rutile tin(IV) oxide, oxygen–tin divacancy, charge -1, spin 1/2, about C1 symmetry, nucleus: Sn with 6 O at 1.93 to 2.13 Å, 2.09 Å from the atom with the most spin / DFT-HSE06 (remark: the isotropic part lacks core polarization) / smallest-magnitude principal value of the ¹¹⁹Sn hyperfine tensor: 153 MHz / principal ¹¹⁹Sn hyperfine coupling constant of intermediate magnitude: 154 MHz / largest-magnitude principal value of the ¹¹⁹Sn hyperfine tensor: 172 MHz
splitting of a free ZrCl3Br molecule into neutral ZrCl3 and Br fragments / r2SCAN-D4//ωB97X-D3(BJ) (remark: not checked against measurements) / D_0: 4.29 eV
Σ7 (21-30) twin boundary in WC-type TaN / DFT-PBEsol (remark: not checked against measurements; a lower structure may exist) / specific grain boundary energy: 2.122 J/m^2
BN [F-43m], interstitial O, charge -2, no free-carrier scattering / HSE06 (partly with r2SCAN force constants) + T-matrix and Boltzmann transport (remark: the same calculation in r2SCAN missed its lab check on dopants that give free carriers; the defect's scattering is probably a little low) / number density of defects degrading the 300 K lattice thermal conductivity by 10%: 3e+18 cm⁻³ / number density of defects degrading the 300 K lattice thermal conductivity by 50%: 4.3e+19 cm⁻³
Nb_Al in IrAl(110) (top surface layer, Al/Ir-terminated) / rev-vdW-DF2 / Δz of Nb from the topmost clean-surface atoms (positive outward): -0.02 Å / off-centre displacement of the niobium atom: 0.02 Å / nearest-neighbor Nb–Ir distance: 2.65 Å / nearest-neighbor Nb–Al distance: 2.99 Å / q_Bader(Nb): 1.33 e / maximum displacement of the host atoms: 0.14 Å
•C≡Si_3 centre near the polar-face 4H-SiC/SiO2 interface, 0.8 Å into the 4H-SiC from interface 2, the C face, (000-1), of 4H-SiC against SiO2, total charge 0, reaction: C• + H2 → C-H + H / LC-ωPBE (remark: one path at one site in one model; the products have a lower arrangement; the same calculation in HSE06 missed its lab check) / reverse reaction barrier: 0.34 eV / energy difference between final and initial states, E_f − Ei: -0.23 eV
AuCu3-type Ga3Sc / LAK (remark: not checked against measurements) / AFS (sum of spin-up and spin-down): 31.3 Å⁻² / vF (Fermi-surface average): 9.69 ×10⁵ m/s / g(EF), electronic density of states per atom at the Fermi level: 0.406 states/(eV atom)
a parallel bilayer of H-MoTe2 sliding from AbA BcB to AbA CaC stacking, under a vertical pressure of 2 GPa, sites lettered from the bottom, anions in capitals / rev-vdW-DF2 (remark: not checked against measurements) / fixed lattice constant (a = a_monolayer): 3.523 Å / Δ(V_vac,top − V_vac,bottom): 169.7 mV / 2D ferroelectric polarization (half the magnitude of the out-of-plane dipole change per area on switching): 0.751 pC/m / monolayer 2D elastic constant C11: 88.5 N/m / monolayer 2D elastic constant C12: 19.6 N/m
a shorted capacitor of polar (Pca21) Hf0.5Zr0.5O2 (111) between Ru(0001) electrodes, 6 cation planes thick, ordered alloy, hcp Ru strained to fit the film, abrupt single-domain model, polarization counted from cubic fluorite, with 1 O removed for each outermost cation at its top interface, polarized away from the top interface / r2SCAN+rVV10 (remark: not checked against measurements) / electron barrier shift ΔΦe at the upper interface (nonstoichiometric minus stoichiometric): -0.26 eV
gas-phase ion-pair formation e⁻ + La(OMe) → La⁺ + OCH3⁻ + e⁻ / PBE0-D3(BJ)//ωB97X-D3(BJ) (remark: not checked against measurements; an atom's spin-orbit lowering may be too small) / thermochemical reaction threshold ΔE(0 K): 8.85 eV
Si (elemental silicon), carbon interstitial defect neighboring a fluorine interstitial defect, lowest-energy structure taken separately for each charge / DD-r2SCAN / algebraically smallest eigenvalue of Pij, the elastic dipole tensor, in the 0 charge state (positive if the crystal expands): 1.0 eV / intermediate principal elastic dipole component, charge 0 (sign convention: positive = expansive): 9.4 eV / largest principal value of the elastic dipole tensor in charge state 0 (positive for lattice expansion): 19.0 eV
clean TiN(100) surface after uptake of 11.2 H atoms/nm², in-plane supercell area: 0.71 nm2 / r2SCAN+rVV10 (remark: a rebuilt layer, which a real surface needn't reach; from a provisional projection) / initial-state average ICOHP of the back bonds to N left unbroken, for surface Ti that gains 1 added H neighbours: -3.38 eV / mean ICOHP of remaining titanium–nitrogen back bonds after the modification at surface Ti attached to 1 added H: -3.47 eV
GaP (gallium monophosphide), sodium dopant on a gallium site, net charge -2 per defect, number density 1 x 10^20/cm^3, scattering by free charge carriers excluded / r2SCAN + T-matrix and Boltzmann transport (remark: this method missed its lab check on dopants that give free carriers; the defect's scattering is probably a little low) / average phonon-defect scattering rate at 0.5 THz: 0.054 ns⁻¹ / average phonon-defect scattering rate at 1 THz: 1.0 ns⁻¹ / average phonon-defect scattering rate at 1.5 THz: 8.7 ns⁻¹ / average phonon-defect scattering rate at 2 THz: 120 ns⁻¹ / average phonon-defect scattering rate at 3 THz: 87 ns⁻¹
the reaction CH3O* → CH3* + O* on Si-terminated IrSi(011) (axes b < a < c) / r2SCAN+rVV10//rev-vdW-DF2 (remark: not checked against measurements) / reaction energy at infinite separation of the adsorbed species: 0.06 eV
neutral Ar atom interacting with a neutral Xe atom in vacuum, lowest electronic state located, positive if the negative end points away from Xe / scalar-relativistic r2SCAN / electric dipole moment μ(r = 1.2 Å): 0.24 D / electric dipole moment μ(r = 1.3 Å): -0.02 D / electric dipole moment μ(r = 1.4 Å): 0.27 D / electric dipole moment μ(r = 1.5 Å): -0.29 D / electric dipole moment μ(r = 1.6 Å): -1.10 D / electric dipole moment μ(r = 1.8 Å): -2.39 D
formation of Al(N(CH3)3)* and H* from AlH(N(CH3)3)* on the (110) face of tungsten / r2SCAN+rVV10//rev-vdW-DF2 (remark: this method puts whole depositions too far uphill) / reaction energy at infinite separation of the adsorbed species: -0.26 eV